r2SCAN predicts that SrPdCuP2 (I-4m2) has a nearest-neighbour spacing d(P–P) of 2.29 Å, a closest Cu–P contact distance of 2.47 Å, a closest Pd–P contact distance of 2.47 Å and a closest Sr–P contact distance of 3.16 Å. r2SCAN predicts that MgCu9Sb2 (R-3m) has a nearest-neighbour spacing d(Cu–Cu) of 2.45 Å, a closest Cu–Sb contact distance of 2.73 Å and a closest Mg–Cu contact distance of 2.86 Å. r2SCAN predicts that YPdAs (P63mc) has a closest Pd–As contact distance of 2.51 Å and a closest Y–As contact distance of 3.00 Å. r2SCAN predicts that Ni2HfSi (P63/mmc) has a closest Ni–Si contact distance of 2.36 Å and a closest Ni–Hf contact distance of 2.64 Å. r2SCAN predicts that Zr2Au3Al (Fmmm) has a closest Au–Al contact distance of 2.57 Å and a nearest-neighbour spacing d(Zr–Zr) of 2.89 Å. r2SCAN predicts that Cu4Zn5Ga (C2/m) has a closest Cu–Zn contact distance of 2.48 Å and a closest Cu–Ga contact distance of 2.49 Å. r2SCAN+U gives K2InPuCl6 (P2_1/c) a closest Pu–Cl contact distance of 2.72 Å, a closest In–Cl contact distance of 3.09 Å and a closest K–Cl contact distance of 3.14 Å. r2SCAN+rVV10 gives La4SnBi2 (I-42d) a closest La–Sn contact distance of 3.23 Å and a closest La–Bi contact distance of 3.27 Å. r2SCAN+rVV10 predicts that Nd2(C3H2O6)3·6H2O (R32) has a closest H–O contact distance of 0.97 Å, a closest C–O contact distance of 1.25 Å and a closest Nd–O contact distance of 2.42 Å. r2SCAN gives Zr3Ir (Cmcm) a closest Zr–Ir contact distance of 2.69 Å. r2SCAN+U+rVV10 gives Ti6CBr12 (P-1) a closest Ti–C contact distance of 2.14 Å and a closest Ti–Br contact distance of 2.52 Å. r2SCAN predicts that PtSi (platinum silicide) (R-3m) has a closest Pt–Si contact distance of 2.38 Å. r2SCAN predicts that Mg6IrIn2 (Immm) has a closest Mg–Ir contact distance of 2.80 Å and a closest Mg–In contact distance of 2.81 Å. r2SCAN gives BaSn3Ge (Cm) a closest Sn–Ge contact distance of 2.84 Å and a closest Ba–Sn contact distance of 3.62 Å. r2SCAN gives MgZnW2N4 (P-3m1) a closest W–N contact distance of 2.12 Å, a closest Mg–N contact distance of 2.19 Å and a closest Zn–N contact distance of 2.20 Å. r2SCAN gives NdGa2 (P6/mmm) a nearest-neighbour spacing d(Ga–Ga) of 2.45 Å and a closest Nd–Ga contact distance of 3.27 Å. r2SCAN+rVV10 predicts that Ba6PSe2Cl3 (C2/m) has a closest Ba–P contact distance of 3.13 Å, a closest Ba–Se contact distance of 3.22 Å and a closest Ba–Cl contact distance of 3.24 Å. r2SCAN gives LiCe(BH4)3Cl (I-43m) a closest B–H contact distance of 1.20 Å, a closest Li–H contact distance of 1.92 Å, a closest Li–Cl contact distance of 2.17 Å and a closest Ce–H contact distance of 2.38 Å. r2SCAN gives Rb2CmTe3O12 (C2/m) a closest Te–O contact distance of 1.87 Å, a Cm–O nearest-neighbor distance of 2.15 Å and a closest Rb–O contact distance of 3.09 Å. r2SCAN+U predicts that SrCu3Cr4O12 (Im-3) has a closest Cu–O contact distance of 1.87 Å, a closest Cr–O contact distance of 1.95 Å and a closest Sr–O contact distance of 2.61 Å. r2SCAN gives Au4In2Ge (P-1) a closest Au–Ge contact distance of 2.51 Å and a closest Au–In contact distance of 2.73 Å. r2SCAN gives Pd5Au2Bi (I4/mmm) a closest Pd–Au contact distance of 2.81 Å, a closest Pd–Bi contact distance of 2.85 Å and a nearest-neighbour spacing d(Pd–Pd) of 2.85 Å. r2SCAN gives Ba3Zn2 (P4/mbm) a nearest-neighbour spacing d(Zn–Zn) of 2.52 Å and a closest Ba–Zn contact distance of 3.46 Å. r2SCAN gives Sc6SbAs5 (C2/m) a closest Sc–As contact distance of 2.69 Å and a closest Sc–Sb contact distance of 2.86 Å. r2SCAN gives PtCu7 (Fm-3m) a nearest-neighbour spacing d(Cu–Cu) of 2.57 Å and a closest Pt–Cu contact distance of 2.57 Å. r2SCAN gives K3MnSc2S6 (C2/m) a closest Mn–S contact distance of 2.44 Å, a closest Sc–S contact distance of 2.55 Å and a closest K–S contact distance of 3.08 Å. r2SCAN gives Ba3Pb(BO3)3 (R-3) a closest B–O contact distance of 1.37 Å, a closest Pb–O contact distance of 2.19 Å and a closest Ba–O contact distance of 2.66 Å. r2SCAN predicts that Ca2LaSi6 (P6/mmm) has a nearest-neighbour spacing d(Si–Si) of 2.34 Å, a closest Ca–Si contact distance of 3.20 Å and a closest La–Si contact distance of 3.21 Å. r2SCAN+rVV10 gives HgSn2Bi2 (P4/mbm) a closest Sn–Bi contact distance of 3.20 Å and a closest Hg–Sn contact distance of 3.35 Å. r2SCAN+rVV10 gives C7H8O3 (P2_1/c) a closest H–O contact distance of 1.01 Å, a closest C–H contact distance of 1.08 Å and a closest C–O contact distance of 1.23 Å. r2SCAN gives Ba2AgZnSn2 (P-6m2) a closest Ag–Sn contact distance of 2.73 Å, a closest Zn–Sn contact distance of 2.73 Å and a closest Ba–Ag contact distance of 3.69 Å. r2SCAN predicts that Hf3Zr3AlSb2 (P-62m) has a closest Hf–Al contact distance of 2.70 Å, a closest Hf–Sb contact distance of 2.92 Å and a closest Zr–Al contact distance of 3.02 Å.